| compound | space group | system | method | remark | result |
|---|---|---|---|---|---|
| interstitial F in a stack of orthorhombic Hf0.5Zr0.5O2 between W(001) electrodes with 6.0 more O per nm² | - | 2.5 Å from the electrode's outer plane at interface 1, 7.5×10¹³ per cm² | LAK | one site in one model; the defect moves or rebonds away from this site; includes a wider rearrangement of the stack; only its sign was checked against measurements | shift of the electron barrier (positive if the effective work function rises) 0.18 eV |
| InGaZnO₄ with an amorphous structure | - | 12 O atoms (those within 4 Å of the defect) at an O vacancy (charge +2; the missing O was bonded to 1 In, 1 Ga and 1 Zn; nearest metals Zn at 2.3 Å, In at 2.6 Å, Ga at 2.7 Å, Zn at 3.2 Å and In at 3.4 Å) | r2SCAN | not checked against measurements; a learned potential made the glass; without the cell's charged background, about 0.2 eV higher per unit of positive charge | mean initial-state O 1s binding-energy shift (relative to the same atoms without the defect) 0.12 eV |
| a-InGaZnO (In:Ga:Zn = 2:1:1) | - | In atom (bonded to 6 O; 2.71 Å from the defect) at interstitial H (charge +1; as a hydroxyl; nearest metals Zn at 2.3 Å, In at 2.6 Å, In at 2.7 Å, In at 2.9 Å and In at 2.9 Å) | HSE06 on r2SCAN geometries | such values missed their lab check, which had only other elements; a learned potential made the glass | quadrupole coupling C_Q of ¹¹⁵In 134 MHz |
| dipolar dissociation (DD) channel e⁻ + WFCl₂ → F⁻ + [WCl₂]⁺ + e⁻ (gas phase) | - | - | ωB97M-V//ωB97X-D3(BJ) | not checked against measurements | thermochemical threshold energy at 0 K 10.46 eV |
| free-standing brookite TiO₂(100) slab with 6 cation layers | - | indexed on a 9.2 × 5.4 × 5.1 Å cell, with 3 H2O taken up on each face per 28 Å² cell | r2SCAN+rVV10 | not checked against measurements | spacing between cation layers 1 and 2 (counted from the surface, mean of both faces) 2.326 Å; spacing between cation layers 2 and 3 (counted from the surface, mean of both faces) 2.215 Å; spacing between cation layers 3 and 4 (counted from the surface, mean of both faces) 2.352 Å |
| (0001)-oriented wurtzite GaN between short-circuited tantalum-terminated TaN(111) electrodes | - | 8 cation planes thick, rock-salt TaN strained to fit the film, single domain, at the interface that the polarization points away from | r2SCAN+rVV10 | not checked against measurements; an interface reacted | distance from the film's outermost cations to the electrode's first plane 2.71 Å; buckling of the electrode's first plane 0.00 Å; Bader charge of the nearer half of the electrode 5.07 e/nm²; mean Bader charge of the film's outermost N -1.63 e; greatest height of the film's N beyond its outermost cations 0.62 Å |
| anatase cell of 16 TiO₂ units in which yttrium replaces 1 of the titanium atoms and fluorine replaces 1 of the oxygen atoms | - | lowest arrangement found, stress-free, space group Pm, the ideal anatase cell's axes a ≤ b | LDA | not checked against measurements; the cell is polar, so this may be a frozen ferroelectric's response; its symmetry isn't settled; includes local shifts around the defects | ionic polarization from formal charges 2.2 μC/cm² |
| amorphous In-Ga-Zn oxide (In:Ga:Zn = 2:2:1) | - | O atom (of a hydroxyl; neighbours Ga at 1.92 Å (which has 5 O), Zn at 2.00 Å (4 O); H at 0.995 Å; 1.0 Å from the defect) at interstitial H (charge +1; as a hydroxyl; nearest metals Ga at 2.3 Å, Zn at 2.5 Å, Zn at 2.9 Å, In at 3.0 Å and In at 3.1 Å) | LAK on r2SCAN geometries | such values missed their lab check; a learned potential made the glass | quadrupole coupling C_Q of ¹⁷O 5.75 MHz; field-gradient asymmetry η 0.51 |
| gaseous HfCl(NMe2)2 | - | name: chlorobis(dimethylamido)hafnium | B2GP-PLYP-D3(BJ)//ωB97X-D3(BJ) | not checked against measurements | vertical ionization energy 6.08 eV; adiabatic ionization energy 5.91 eV; vertical electron affinity 0.42 eV; adiabatic electron affinity 0.48 eV; anion vertical detachment energy 0.63 eV |
| a-SiO₂ slab with 4.1 surface OH per nm² | - | Mo(CO)6 adsorbed on a full inhibitor layer of benzotriazole (bound by benzotriazole + OH* → C6H4N3* + H2O; 2.1 per nm²), 1.45 nm² cell | HSE06-D3(BJ)//r2SCAN+rVV10 | not checked against measurements; one patch of a glass that a learned potential made; the slab has a lower form | molecular adsorption energy (negative if bound) -0.78 eV |
| Si_DB–H complex (Si back-bonded to Ge, O and Si) close to the interface of the HfO₂/SiO₂ bilayer with Si₀.₅Ge₀.₅(001) fully strained to Si | - | 0.6 Å into the Si0.5Ge0.5 from interface 1, the upper (001) face of Si0.5Ge0.5 against SiO2 | r2SCAN | one site in one model; shallow levels aren't counted; a lower structure may be missing | stable charge across the gap of Si0.5Ge0.5 0.00 e |
| gaseous PHF | - | name: fluorohydridophosphorus | r2SCAN-D4//ωB97X-D3(BJ) | not checked against measurements | vertical ionization energy 9.72 eV; adiabatic ionization energy 9.61 eV; vertical electron affinity 0.78 eV; adiabatic electron affinity 0.90 eV; anion vertical detachment energy 1.00 eV |
| [Si(C₃H₄O₃)(OH)₃]− in water | - | trigonal bipyramidal, singlet, ligand bound by 1 alcohol O and 1 carboxyl O; ligand, in any protonation state: L-lactate | ωB97M-V/SMD//B3LYP-D4 with no outer waters | - | HOMO energy -9.873 eV; LUMO energy (may be a diffuse state) 0.842 eV; continuum solvation energy -265.5 kJ/mol; dipole moment (about the center of mass) 4.47 D |
| amorphous Si₃N₄ with 4.3 NH₂ and 4.3 NH per 100 Å² of surface | - | reaction N-H* + HfCp(NMe2)3 → N-Hf(C5H5)(NMe2)2* + HNMe2 (HfCp(NMe2)3 = (cyclopentadienyl)tris(dimethylamido)hafnium) at a full inhibitor layer of acetylacetone (enol) (bound by Hacac + NH2* → C5H7O2* + NH3; 3.4 per nm²), less one molecule per cell,, 1.16 nm² cell, gas at 10 Pa | transition-state theory on HSE06-D3(BJ)//r2SCAN+rVV10 | not checked against measurements; from a constrained structure, not a true saddle; its edge-sharing tetrahedra may be unusually reactive; one patch of a glass that a learned potential made; the slab has a lower form; with estimated vibrations | Arrhenius activation energy of the reaction from the adsorbed state (250 °C) 2.28 eV; log10 of the rate constant of the reaction from the adsorbed state in s⁻¹ (250 °C) -11.0; log10 of the reaction probability per collision (250 °C) -22.7 |
| B-Nb₂O₅ | C2/c | Li interstitial (Liᵢ), with the pure elements as reservoirs | HSE06 | a lower state may be missing; not checked against measurements | formation energy with Fermi level in mid gap -3.55 eV; most stable charge with Fermi level in mid gap 1 e; formation energy with Fermi level at valence band top (charge +1) -5.63 eV; formation energy with Fermi level at valence band top (charge 0) -1.60 eV |
| monoclinic As₂Se₃ | - | Si atom occupying a Se lattice site (SiSe), on the 4e site with 2 As neighbours at a mean 2.43 Å | r2SCAN+rVV10 with HSE06 band edges | - | highest stable charge 2 e; lowest stable charge -2 e |
| (La, F)-codoped TiO₂ in the α-PbO₂ structure (2 La_Ti + 2 F_O in 8 f.u.) | - | lowest arrangement found, stress-free | r2SCAN+rVV10 | this method missed its lab check; the rutile cell is partly reconstructed; the α-PbO2-type cell is partly reconstructed; these methods wrongly put other TiO2 phases below rutile; the α-PbO2-type cell's phonons weren't tested | energy relative to the rutile phase -234.8 meV per formula unit |
| dissociative (e,2e) reaction of gas-phase SbH₂(NCO) leading to neutral SbH(NCO) and the H⁺ ion | - | - | CCSD(T)//ωB97X-D3(BJ) | not checked against measurements | thermochemical threshold energy at 0 K 16.31 eV |
| AlH₂⁺ formation from gas-phase AlH₂F (e⁻ + AlH₂F → AlH₂⁺ + F + 2e⁻) | - | - | PBE0-D3(BJ)//ωB97X-D3(BJ) | not checked against measurements | thermochemical threshold energy at 0 K 13.74 eV |
| Si(100)-(2×1):H with one H per dimer atom | - | reaction Ru(tmm)(CO)3 → Ru(tmm)(CO)2* + CO (Ru(tmm)(CO)3 = tricarbonyl(trimethylenemethane)ruthenium) at a full inhibitor layer of butylphosphonic acid (bound by BuPO3H2 + H* → PC4H10O3* + H2; 5.1 per nm²), less one molecule per cell,, 1.18 nm² cell | rev-vdW-DF2//r2SCAN+rVV10 | not checked against measurements; from a constrained structure, not a true saddle | transition-state energy (relative to the separated reactants) 5.75 eV; activation barrier (from the adsorbed state) 6.25 eV; shift of the transition-state energy by the inhibitor (inhibited less uninhibited surface, each at its best site) 4.45 eV |
| 4H-SiC | - | Zn hopping between interstitial positions, path: the lowest for long-range travel within one plane, charge +2 | r2SCAN | a rival form or path lies close; not checked against measurements | migration barrier at a hydrostatic volume change of -1.5% 1.362 eV; migration barrier at a hydrostatic volume change of +1.5% 1.313 eV; migration barrier at -2% biaxial strain in the (001) plane 1.139 eV; migration barrier at +2% biaxial strain in the (001) plane 1.510 eV; migration barrier at -1% strain under uniaxial stress along [100] in the most favourable orientation 1.270 eV; migration barrier at +1% strain under uniaxial stress along [100] in the most favourable orientation 1.356 eV |
| the gas-phase dissociative ionization e⁻ + Sn(SH)4 → Sn(SH)3 + SH⁺ + 2 e⁻ | - | - | CCSD(T)//ωB97X-D3(BJ) | not checked against measurements | thermochemical threshold energy at 0 K 13.25 eV |
| SiH2OCH(CH2N(CH3)2)(CH3) adsorbed on Ni/Si-terminated NiSi(010) (axes b < a < c) | - | - | rev-vdW-DF2 | - | net Bader charge on the adsorbate -0.41 e; work function change on adsorption (one adsorbate per 1.16 nm²) -1.58 eV; highest harmonic wavenumber of the adsorbate 3026 cm-1 |
| gas-phase reaction [Cu(Me-amd)]2 → 2 Cu(Me-amd) | - | Me-amd: N,N'-dimethylacetamidinato | a collision-limit estimate on r2SCAN-D4//PBE0-D3(BJ) | not checked against measurements | log10 of an upper bound on the high-pressure rate constant in s⁻¹ (200 °C) -29.4; log10 of an upper bound on the high-pressure rate constant in s⁻¹ (300 °C) -20.5; log10 of an upper bound on the high-pressure rate constant in s⁻¹ (400 °C) -14.3 |
| the gas-phase dissociation InH2Br → InH2 + Br | - | - | PBE0-D3(BJ)//ωB97X-D3(BJ) | not checked against measurements | bond dissociation energy at 0 K 3.65 eV |
| PtAl | P2₁3 | - | r2SCAN | not checked against measurements | bulk ballistic conductance per area at 300 K (along [001]) 0.202 ×10¹⁵ S/m² |
| (111) surface of rhodium carrying 1.0 F per nm² on the terrace | - | etch step *Rh + *F → RhF(g) (the Rh is an adatom, and takes F from the terrace), 0.99 nm² cell | r2SCAN+rVV10 | r2SCAN+rVV10's magnetism here may be an artefact; the saddle may be that of another motion | zero-point correction to the activation barrier -0.01 eV |
| AlN | - | H–N defect pair (Hᵢ–Nᵢ), charge -2, Cs symmetry, atom: the defect's H, with 3 Al as neighbours | r2SCAN | - | on-site force constant (stiffest axis, with all other atoms held) 11.9 eV/Å²; on-site force constant (middle axis, with all other atoms held) 6.76 eV/Å²; on-site force constant (softest axis, with all other atoms held) 5.08 eV/Å²; harmonic zero-point energy with H less that with D 78 meV |
| YCu2Sn2 | P4/nmm | r2SCAN structure | HSE06 | - | product ρλ of resistivity and mean free path (constant mean free path, along a) 14.5 ×10⁻¹⁶ Ω m²; product ρλ of resistivity and mean free path (constant mean free path, along c) 22.3 ×10⁻¹⁶ Ω m²; product ρλ of resistivity and mean free path (constant mean free path, from the conductivity's mean over directions) 16.4 ×10⁻¹⁶ Ω m² |
| gaseous LaMe3 | - | name: trimethyllanthanum | ωB97M-V//ωB97X-D3(BJ) | - | La 6s share of the extra electron's orbital in the relaxed anion 42 %; La 5d share of the extra electron's orbital in the relaxed anion 26 %; share of the extra electron's orbital in the relaxed anion that lies outside the free atoms' occupied shells 28 %; root-mean-square radius of the extra electron's orbital in the relaxed anion 3.1 Å |
| gas-phase reaction MnCp2 + HF → MnCpF + CpH | - | - | transition-state theory on PBE0-D3(BJ) | not checked against measurements; a ground state's spin is unsure; the reactants first form a complex; the barrier from the reactants' complex may be much higher | log10 of the rate per molecule in s⁻¹ under 100 Pa of the co-reactant (200 °C) 3.5; log10 of the rate per molecule in s⁻¹ under 100 Pa of the co-reactant (300 °C) 3.3; log10 of the rate per molecule in s⁻¹ under 100 Pa of the co-reactant (400 °C) 3.2 |
| amorphous In-Ga-Zn oxide (In:Ga:Zn = 10:1:1) | - | O atom (neighbours Ga at 1.90 Å (which has 4 O), In at 2.09 Å (5 O), In at 2.29 Å (6 O), In at 2.29 Å (4 O); 2.69 Å from the defect) at an O vacancy (charge 0; the missing O was bonded to 3 In; nearest metals In at 2.0 Å, In at 2.1 Å, In at 2.3 Å, In at 2.9 Å and Zn at 3.2 Å) | LAK ΔSCF on r2SCAN geometries | not checked against measurements; a learned potential made the glass; it may ionize in a larger cell | core-level O 1s binding-energy shift (relative to its element's mean in the defect-free film) 0.51 eV |